Simulation summary

Calculations on the reaction Si-H* + ZnEt2 → Si-ZnEt* + C2H6 (ligand exchange on a hydrogen-ended surface) on 4H-SiC(0001) with one H adatom on each top-layer Si (simulation box cross-sectional area: 0.98 nm2) with HSE06-D3(BJ)//r²SCAN+rVV10 (remark: on the hexagonally stacked one of this polytype's two terraces) yield a vacuum-aligned lowest empty level of the slab after reaction and purge of any gaseous product of -3.00 eV.
Calculations on H2(ad) → 2 H(ad) on the MeCp-precovered Rh(111) surface, 2.5 MeCp per nm² (slab area 1.57 × 10⁻¹⁴ cm² per cell) with harmonic transition-state theory on r²SCAN+rVV10//rev-vdW-DF2 (remark: the same calculation in rev-vdW-DF2 missed its lab check on clean surfaces' barriers; no saddle, as the path falls straight to the products; the slab's lower magnetic state isn't used) yield a log10 of the reverse rate constant in s⁻¹ at 300 °C, per site at unit coverages of 6.7.
Calculations on an S atom (bonded to 2 H, and to Si of the surface) of intact adsorbed H2S on p(2×2) asymmetric-dimer phase of clean Si0.5Ge0.5(100) (at a coverage of 0.82/nm²) with PBEsol ΔSCF on r²SCAN+rVV10 geometries (remark: not checked against measurements; one random arrangement of the alloy; at best metastable, as a reacted form is lower) yield a S 2p3/2 chemical shift referenced to the sulfur atom bonded to 2 H in the free H2S molecule of -1.06 eV.
With ωB97M-V/SMD//B3LYP-D4, we obtain for the aqueous cleavage of the Si-O bond of SiF3-OTi(OH)3 (a cluster model of a silicate of Ti) by OH⁻ (3 further explicit waters, etchant at 1 mol/L, associative path) (remark: this method missed its lab check; the change with temperature is unreliable; the metal has fewer neighbors than in many solids, so may react far more easily than its film; the metal may hold too few waters; forms with a further bridge, which can be much lower, were left out) a free energy of activation ΔG_act (80 °C, max. rise from reactants or any prior minimum) of 51.5 kJ mol⁻¹ and a log10 k (Eyring, per bond, k in s⁻¹, 80 °C, 1 M etchant) of 5.2.
Calculations on CFO(ads) → CO(ads) + F(ads) on the Ir(100) surface with RPBE//rev-vdW-DF2 yield a transition-state energy relative to the adsorbed reactant of 0.30 eV.
With r²SCAN ΔSCF on r²SCAN+rVV10 geometries, we obtain for a surface Cu atom (bonded to 9 Cu, and to Ge of the adsorbate; level with the adsorbate-free surface's top heavy atom) beside intact adsorbed GeCl2 on bare Cu(111) slab (at a coverage of 1.14/nm²) (remark: its lab check passed, but had no case like this; at best metastable, as a reacted form is lower) a Cu 2p3/2 BE (vs. E_F, one-point calibration to experiment) of 933.03 eV, a Cu 2p3/2 chemical shift referenced to the substrate's own Cu 2p3/2 line of 0.23 eV, a Cu 2p3/2 CLS in the initial-state approximation, relative to the substrate peak of 0.32 eV and a final-state contribution to the Cu 2p3/2 core-level shift relative to the substrate peak of -0.09 eV.
Calculations on an O atom (bonded to 3 In and 1 Ga at 1.92 to 2.31 Å) in a-In–Ga–Zn–O with cation ratio In:Ga:Zn = 2:1:3 (pristine structure from quench run 7) with DFT (r2SCAN) (remark: such values missed their lab check; a learned potential made the glass) yield a ¹⁷O C_Q of 2.40 MHz and an asymmetry parameter η of the electric field gradient tensor of 0.70.
Calculations on interstitial oxygen near the Si2N2O/Si(001) heterointerface (0.6 Å into Si from interface 2, 2 Si bonds at q = 0, 2 Si bonds at q = -2) with TASK (remark: one site in one model; one charge is only metastable; its rebonding leaves an atom further out short of a bond; the defect moves or rebonds away from this site; the same calculation in HSE06 missed its lab check) yield a defect level (0/-2) above E_V of silicon of 1.93 eV and a defect level (-1/-2) above E_V of silicon of -0.24 eV.
Calculations on the gas-phase dissociative electron attachment e⁻ + SbH(NEtMe)2 → Sb(NEtMe)2⁻ + H with ωB97M-V//ωB97X-D3(BJ) (remark: not checked against measurements) yield a 0 K thermochemical threshold energy of 1.57 eV.
Calculations on the band of the rock of CH3 bonded to Si (mixed with the bend of OH bonded to two Al; 4 modes per cell) at the reacting site before the step O-H* + O-SiMe2(NMe2)* → (O)2SiMe2* + HNMe2 (earlier: SiMe2(NMe2)2 binds at O-H and loses NMe2 as HNMe2) on hydroxyl-covered (0001) face of alpha-Al2O3 with 15.3 bridged OH groups/nm² (computational cell 1.4 nm² in area) with r²SCAN+rVV10 (remark: such values missed their lab check in r2SCAN+rVV10) yield a harmonic freq. (intensity-weighted avg.) of 805 cm⁻¹ and a harmonic frequency with H replaced by D of 689 cm⁻¹.
With PBEsol ΔSCF on r²SCAN+rVV10 geometries, we obtain for an O atom (in OS; bonded to S, and to Zr of the surface) of reacted SOCl2 (split into OS (on O and Zr), HCl (with H from the slab, on Zr) and Cl (on Zr)) on ZrO2(-111) (monoclinic, hydroxylated, bridging OH at 4.5 nm⁻²) (at a coverage of 0.75/nm²) (remark: its lab check passed, but had no case like this; other products may be lower) an O 1s binding energy (referenced to the vacuum level of the adsorbate-free surface, calibrated to one measured line) of 536.65 eV and an O 1s chemical shift referenced to the substrate's own O 1s line of 1.82 eV.
Calculations on a Ga atom (bonded to 5 O; 2.43 Å from the defect) at an O vacancy (charge 0; the missing O was bonded to 3 In and 1 Ga; nearest metals In at 1.7 Å, In at 2.0 Å, Ga at 2.4 Å, In at 2.7 Å and In at 3.6 Å) in amorphous oxide of In and Ga in the atomic ratio 3:1 with HSE06 on r²SCAN geometries (remark: such values missed their lab check; a learned potential made the glass) yield a nuclear quadrupole coupling constant C_Q of ⁷¹Ga of 39.7 MHz.